Calculated properties

Compound & Symmetry & Functional & G [GPa] & Modulus of elasticity [GPa] \\
\hline
Ga4Bi3As & P-43m, no. 215 & r2SCAN+rVV10 & 28 & 70.4 \\
ZrNiAl-type ScRuSi & - & r²SCAN & 108 & 268 \\
beta-Cu(H2PO2)2 & - & r2SCAN+rVV10 & 12 & 32 \\
6H-BaRuO3 & P63/mmc & r²SCAN & 62 & 163 \\
Ag2MgGeO4 & Pc, no. 7 & r²SCAN & 19 & 53 \\
Co2P5O16 & P2/c, no. 13 & r2SCAN+U & 41 & 97 \\
Fe7Sb10O18Br8 & P-1, no. 2 & r2SCAN+U+rVV10 & 14 & 37 \\
DyCoGa5 & P4/mmm, no. 123 & r²SCAN & 63 & 156 \\
Co10Ge3O16 & R-3m & r2SCAN+U & 79 & 206 \\
Mg2VO3 & C2/m, no. 12 & r2SCAN+U & 124 & 300 \\
ThAsN & P21/m, no. 11 & r²SCAN & 28 & 73 \\
Ca(OH)Cl & P63mc, no. 186 & r²SCAN & 22 & 57 \\
hexagonal BaAl2O4 & P63, no. 173 & r²SCAN & 42 & 109 \\
TaBO4 & I41/amd, no. 141 & r²SCAN & 171 & 432 \\
gamma-In2Se3 & P61, no. 169 & r2SCAN+rVV10 & 14 & 35 \\
MoNiP & P-62m & r²SCAN & 101 & 269 \\
SrZn2N2 & P-3m1, no. 164 & r²SCAN & 83 & 203 \\
juangodoyite Na2Cu(CO3)2 & - & r2SCAN+U & 21 & 56 \\
Zn3Al2Te6 & R3 & r²SCAN & 21 & 53 \\
Hf6N5 & C2/m, no. 12 & r²SCAN & 135.6 & 345 \\
Y5Sb4 & I4/m, no. 87 & r²SCAN & 32 & 80 \\
Ru3Pt & P-6m2, no. 187 & r²SCAN & 148 & 384 \\
Tl4GeS4 & Cc, no. 9 & r²SCAN & 6 & 15 \\
Ti3MoGa2 & P-3m1, no. 164 & r²SCAN & 79 & 201 \\
n = 2 Ruddlesden–Popper Sr3Ti2O7 & - & r2SCAN+U+rVV10 & 95 & 238 \\
Ba2La2Cu2Ti2O11 & P4/mmm, no. 123 & r2SCAN+U & 83 & 209 \\
pyrite-type SiP2 & - & r²SCAN & 89 & 214 \\
ZrFe4Si2 & Pnnm & r²SCAN & 76 & 194 \\
Mn3FeAl4 & P4/mmm, no. 123 & r²SCAN & 69 & 170 \\
CsK2Au7 & Amm2, no. 38 & r²SCAN & 17 & 46 \\
GdCoAl4 & Pmma, no. 51 & r²SCAN & 77 & 185 \\
SbTeBr & Pnma & r2SCAN+rVV10 & 6 & 16 \\